the aqueous conversion of [WO(H2PO4)2(OH)2(H2O)] (distorted octahedral, singlet, ligand bound by 2 phosphoryl O, protonated at phosphoryl O ×4) to [WO2(H2PO4)(H3PO4)(OH)(H2O)] (octahedral, singlet, ligand bound by 2 phosphoryl O, protonated at phosphoryl O ×5) (balanced by liquid water; ligand, in any protonation state: phosphate) was studied in LC-ωPBE-D3(BJ)/SMD//B3LYP-D4 with no outer waters (remark: not checked against measurements), where its standard Gibbs energy change at 25 °C equals -2.2 kJ/mol.